Compound & Space group & experiment & Method & Remark & Result \\
\hline
KZn4Sb3O12 & R3, no. 146 & - & r²SCAN & - & ion-clamped dielectric constant 3.74; ε_ion 5.93; refractive index (RI) 1.93; double refraction 0.016; sub-gap reflectivity R 0.101; high-frequency polarizability α∞ 28.5 Å³ per formula unit \\
Lu2TiO5 & Pnma, no. 62 & - & r²SCAN & - & ion-clamped dielectric constant 4.26; ε_ion 10.6; refractive index (RI) 2.06; double refraction 0.035; sub-gap reflectivity R 0.120; high-frequency polarizability α∞ 12.7 Å³ per formula unit \\
SrMgP3O2N5 & P21/c, no. 14 & - & r²SCAN & - & ion-clamped dielectric constant 3.56; ε_ion 6.30; refractive index (RI) 1.89; double refraction 0.056; sub-gap reflectivity R 0.094; high-frequency polarizability α∞ 15.5 Å³ per formula unit \\
Cs2Zr(IO3)6 & R-3 & - & HSE & - & ion-clamped dielectric constant 3.45; refractive index (RI) 1.86; double refraction 0.023; sub-gap reflectivity R 0.090; high-frequency polarizability α∞ 51.5 Å³ per formula unit \\
Sr5Cr3O12F & P21 & - & HSE & - & ion-clamped dielectric constant 3.22; refractive index (RI) 1.80; double refraction 0.022; sub-gap reflectivity R 0.081; high-frequency polarizability α∞ 32.4 Å³ per formula unit \\
SrFeBP2O8(OH)2 & C2/c, no. 15 & - & r2SCAN+U and HSE06 & - & ion-clamped dielectric constant 2.92; ε_ion 4.95; refractive index (RI) 1.71; double refraction 0.039; sub-gap reflectivity R 0.069; high-frequency polarizability α∞ 16.8 Å³ per formula unit \\
Ba2SnS3F2 & Pnma, no. 62 & - & HSE & - & ion-clamped dielectric constant 3.94; refractive index (RI) 1.98; double refraction 0.100; sub-gap reflectivity R 0.109; high-frequency polarizability α∞ 22.7 Å³ per formula unit \\
RbO3 & P21/c, no. 14 & - & r2SCAN and HSE06 & - & ion-clamped dielectric constant 2.33; ε_ion 2.94; refractive index (RI) 1.53; double refraction 0.242; sub-gap reflectivity R 0.043; high-frequency polarizability α∞ 5.19 Å³ per formula unit \\
AgBO2 & C2/m & - & r²SCAN & - & ion-clamped dielectric constant 3.52; ε_ion 3.23; refractive index (RI) 1.88; double refraction 0.082; sub-gap reflectivity R 0.093; high-frequency polarizability α∞ 5.35 Å³ per formula unit \\
K4P2O7 & P63/mmc, no. 194 & K4P2O7 (phase not stated): refractive index 1.495 (at 589 nm, in the basal plane) & HSE & - & ion-clamped dielectric constant 2.16; refractive index (RI) 1.47; double refraction 0.014; sub-gap reflectivity R 0.036; high-frequency polarizability α∞ 15.1 Å³ per formula unit \\
BaCdAs2O7 & P-1, no. 2 & - & HSE & - & ion-clamped dielectric constant 3.11; refractive index (RI) 1.76; double refraction 0.034; sub-gap reflectivity R 0.076; high-frequency polarizability α∞ 15.9 Å³ per formula unit \\
NiCoP4O12 & C2/c, no. 15 & - & HSE & - & ion-clamped dielectric constant 2.69; refractive index (RI) 1.64; double refraction 0.021; sub-gap reflectivity R 0.059; high-frequency polarizability α∞ 18.2 Å³ per formula unit \\
Y2ZnMnO6 & P21/c, no. 14 & - & r2SCAN+U and HSE06 & - & ion-clamped dielectric constant 4.95; ε_ion 14.3; refractive index (RI) 2.23; double refraction 0.052; sub-gap reflectivity R 0.144; high-frequency polarizability α∞ 14.9 Å³ per formula unit \\
SnTa3(PO4)6 & R3, no. 146 & - & PBEsol+U & - & ion-clamped dielectric constant 3.42; ε_ion 7.35; refractive index (RI) 1.85; double refraction 0.028; sub-gap reflectivity R 0.089; high-frequency polarizability α∞ 52.0 Å³ per formula unit \\
BaAgNiF6 & C2, no. 5 & - & HSE & - & ion-clamped dielectric constant 2.41; refractive index (RI) 1.55; double refraction 0.151; sub-gap reflectivity R 0.047; high-frequency polarizability α∞ 11.4 Å³ per formula unit \\
La13Gd3O24 & C2, no. 5 & - & r2SCAN and HSE06 & - & ion-clamped dielectric constant 3.74; ε_ion 13.0; refractive index (RI) 1.93; double refraction 0.003; sub-gap reflectivity R 0.101; high-frequency polarizability α∞ 81.4 Å³ per formula unit \\
full-Heusler Fe2NbAl & Fm-3m & - & r²SCAN & - & ion-clamped dielectric constant 31.6; ε_ion 25.9; refractive index (RI) 5.62; double refraction 0.000; sub-gap reflectivity R 0.487; high-frequency polarizability α∞ 11.0 Å³ per formula unit \\
ZnIn2Te3Se & P1, no. 1 & - & r2SCAN and r2SCAN+rVV10 & - & ion-clamped dielectric constant 8.35; ε_ion 3.10; refractive index (RI) 2.89; double refraction 0.118; sub-gap reflectivity R 0.236; high-frequency polarizability α∞ 37.7 Å³ per formula unit \\
BaSiF6 & R-3m, no. 166 & - & r²SCAN & has imaginary modes & ion-clamped dielectric constant 2.16; ε_ion 5.16; refractive index (RI) 1.47; double refraction 0.025; sub-gap reflectivity R 0.036; high-frequency polarizability α∞ 6.96 Å³ per formula unit \\
RbSmP4O12 & C2/c & - & HSE & - & ion-clamped dielectric constant 2.53; refractive index (RI) 1.59; double refraction 0.003; sub-gap reflectivity R 0.052; high-frequency polarizability α∞ 20.0 Å³ per formula unit \\
NaNbS6 & Cc & - & HSE & - & ion-clamped dielectric constant 5.54; refractive index (RI) 2.35; double refraction 0.463; sub-gap reflectivity R 0.163; high-frequency polarizability α∞ 24.9 Å³ per formula unit \\
Ca2Zr7O16 & R-3 & - & r²SCAN & - & ion-clamped dielectric constant 4.48; ε_ion 16.6; refractive index (RI) 2.12; double refraction 0.029; sub-gap reflectivity R 0.128; high-frequency polarizability α∞ 39.8 Å³ per formula unit \\
KNiIO6 & P312, no. 149 & - & HSE & - & ion-clamped dielectric constant 3.93; refractive index (RI) 1.98; double refraction 0.600; sub-gap reflectivity R 0.108; high-frequency polarizability α∞ 15.2 Å³ per formula unit \\
MgAl2Cl8 & C2/c, no. 15 & - & HSE & - & ion-clamped dielectric constant 2.59; refractive index (RI) 1.61; double refraction 0.043; sub-gap reflectivity R 0.054; high-frequency polarizability α∞ 23.0 Å³ per formula unit \\